Crystal  Space group  System  Method  Remark  Result  experiment
HgTiO2Cl2  Pmm2, #25  -  PBE+D3(BJ)  -  lowest optical phonon frequency at Γ (imaginary shown as negative) -118.0 1/cm  -
arsenopyrite FeAsS  -  -  DFT (LDA)  -  calculated band gap Eg 0.80 eV  band gap = 0.78 eV
In2AlP2As  P3m1, #156  -  GW (G₀W₀@PBE)  -  calculated band gap Eg 0.90 eV  -
Pt4SiPb3  Pm, #6  -  DFT-PBEsol  -  N(E) within ~0.2 eV of EF 0.347 states/eV per atom  -
Sr2ZrTiO6  P4/mmm  at 6 GPa  DFT-PBEsol  -  ΔV/V0 -3.210 %  -
MgB2ZrO6  R-3, #148  -  DFT-PBEsol  -  atomic volume 9.9 A^3/atom  -
ordered Sc0.5In0.5N  R-3m, #166  -  SCAN  -  mh* (harmonic average over directions) 0.420 m0  -
In2Bi2Te3  R-3m, #166  on the lattice of Al2Bi2Te3  PBE+D3(BJ)  -  mean NN distance 2.957 Å; ⟨dNN⟩ (In site, 6-fold coordination) 2.959 Å  -
Ti4CN3  Pm-3m, #221  at 5 GPa  DFT (r2SCAN)  -  atomic volume 9.5 A^3/atom  -
PtNiSi2  Pm, #6  +4.5% shear strain between [100] and [010]  PET-OMat-S (machine-learned potential)  -  strain-induced change in total energy 6.594 meV atom⁻¹; stress in shear 3.623 GPa  -
MgSn5O6  Cm, #8  at 10 GPa  r2SCAN+D3(BJ)  -  a-axis lattice constant 9.926 Å; lattice parameter b 5.225 Å; c 6.750 Å; crystal density 6.841 g/cm³; mean NN distance 2.078 Å  -
MnPtGa  F-43m, #216  -  DFT-PBEsol  not the ground state  crystal density 10.35 g/cm³; mean NN distance 2.554 Å; a-axis lattice constant 5.897 Å; ⟨dNN⟩ (Ga site, 4-fold coordination) 2.554 Å  a = 6.15 Å (C1_b half-Heusler, 298 K)